formula & case & theory & remark & result \\
\hline
gaseous HfH(NMe2)3 & name: tris(dimethylamido)hydridohafnium & ωB97M-V//ωB97X-D3(BJ) & more diffuse functions might bind the anion more; the ion is at best metastable & Hf 5d contribution to the orbital occupied by the extra electron at the optimized anion geometry 54 %; Hf 6s contribution to the orbital occupied by the extra electron at the optimized anion geometry 16 %; N 2p contribution to the orbital occupied by the extra electron at the optimized anion geometry 4 %; added-electron orbital character not attributable to occupied free-atom shells (geometry-optimized anion) 18 %; r$_{rms}$ (added-electron orbital, anion at its optimized geometry) 2.4 Å \\
gaseous HfCl4 & name: hafnium tetrachloride & ωB97M-V//ωB97X-D3(BJ) & - & Hf 5d contribution to the orbital occupied by the extra electron at the optimized anion geometry 60 %; Hf 6s contribution to the orbital occupied by the extra electron at the optimized anion geometry 20 %; Cl 3p contribution to the orbital occupied by the extra electron at the optimized anion geometry 10 %; added-electron orbital character not attributable to occupied free-atom shells (geometry-optimized anion) 9 %; r$_{rms}$ (added-electron orbital, anion at its optimized geometry) 1.7 Å \\